Simulation summary

formula, system, functional, remark, result
interstitial hydrogen near the interface between amorphous SiO2 and the underlying amorphous InGaZnO4, "4.1 Å from interface 2 in a-SiO2, bonded to 1 O for q = +1 and to 1 Si for q = -1", HSE06, one site in one model, "net spin moment of the cell at charge +1 0.00 μ_B; d(H–O), shortest bond of the H atom, q = +1 1.027 Å; q_IAO(H), charge state +1 0.41 e"
Si(001)/Si4O5N2 interface, "Si dangling bond (backed by three Si, a model of the Pb1 centre) with added F near the interface, Si side of interface 2, d = 1.1 Å", HSE06, one site in one model, "net spin moment of the cell at charge 0 0.00 μ_B; d(F–Si), shortest bond of the F atom, q = 0 1.605 Å; q_IAO(F), charge state 0 -0.53 e"
an O vacancy with added F near the interface of amorphous HfO2 on amorphous InGaZnO4, 2.4 Å into the amorphous InGaZnO4 from interface 1, HSE06, one site in one model, "net spin moment of the cell at charge +1 0.00 μ_B; d(F–Ga), shortest bond of the F atom, q = +1 1.881 Å; q_IAO(F), charge state +1 -0.48 e"
Ag_In in free-standing monolayer InSe, -, HSE06, "such sites, shapes and spins missed their lab check", "M_tot (spin only, q = -2) 0.0 μ_B; nearest-neighbour Ag–In distance in charge state -2 2.69 Å; Bader charge of the Ag atom in charge state -2 0.09 e"
Ag on S's site in free-standing monolayer 2H-WS2, -, HSE06, "such sites, shapes and spins missed their lab check", "M_tot (spin only, q = +1) 0.0 μ_B; nearest-neighbour Ag–W distance in charge state +1 2.86 Å; Bader charge of the Ag atom in charge state +1 0.19 e; M_tot (spin only, q = 0) 1 μ_B; nearest-neighbour Ag–W distance in charge state 0 2.82 Å; Bader charge of the Ag atom in charge state 0 0.17 e"
O vacancy with added H near the amorphous Al2O3/amorphous InGaZnO4 interface, "2.0 Å deep in a-Al2O3, measured from interface 1", HSE06, one site in one model, "net spin moment of the cell at charge +1 0.00 μ_B; d(H–Al), shortest bond of the H atom, q = +1 1.674 Å; q_IAO(H), charge state +1 -0.25 e"
free-standing hexagonal BN monolayer with one N atom replaced by O, -, HSE06, "such sites, shapes and spins missed their lab check", "M_tot (spin only, q = +1) 0.0 μ_B; nearest-neighbour O–B distance in charge state +1 1.49 Å; Bader charge of the O atom in charge state +1 -1.64 e; M_tot (spin only, q = 0) 1 μ_B; nearest-neighbour O–B distance in charge state 0 1.44 Å; Bader charge of the O atom in charge state 0 -1.66 e"
an N vacancy near the interface of pseudomorphic Al0.25Ga0.75N on GaN(0001), "1.6 Å into the GaN from interface 1, the Ga face, (0001), of GaN against Al0.25Ga0.75N, at a site bonded to 4 Ga", HSE06, one site in one model, "net spin moment of the cell at charge +2 1 μ_B; shortest distance between Ga atoms on opposite sides of the vacancy, charge state +2 3.51 Å; highest Hirshfeld atomic spin density, on Ga, q = +2 0.15 μ_B"